Crystal	Case	Theory	Remark	Electric quadrupole coupling constant C_Q of the O-17 nucleus [MHz]	Electric field gradient asymmetry parameter
InGaZnO₄ (amorphous, low density, 5.24 g/cm³)	O atom (bonded to 1 Ga and 3 Zn; 3.49 Å from the defect) at interstitial H (charge +1; as a hydroxyl; nearest metals Ga at 2.3 Å, Zn at 2.6 Å, In at 2.6 Å, Zn at 3.1 Å and Zn at 3.4 Å)	r2SCAN	such values missed their lab check; a learned potential made the glass	2.68	0.72